Simulation summary

Formula & Symmetry & System & Theory & Result \\
\hline
LaInOSe2 & Aem2 & (110) surface, 5.3 Å film & PBEsol & electron affinity (EA) 3.53 eV \\
ZrGeO4 & I41/a & - & TASK & computed minimum vertical band gap 5.487 eV \\
Bi₂SO₆(001) & C2/c, #15 & 7.8 Å film & HSE06 & avg. NN distance r_NN 1.755 angstrom; height difference between the highest and lowest nuclei in the film 6.737 angstrom; shortest interatomic contact 1.456 angstrom \\
Fe₅Co₆Al & Immm, #71 & - & HSE06 & DOS within ~0.4 eV of E_F 0.118 states/eV per atom; spin polarization ratio near the Fermi energy 91.75 %; maximum local spin moment 3.253 μB \\